With PET-OMAD-S (machine-learned potential), we obtain for Mg<sub>5</sub>Te<sub>6</sub>Zn (P31m, trigonal) a mean atomic volume of 32.4 Å3/atom.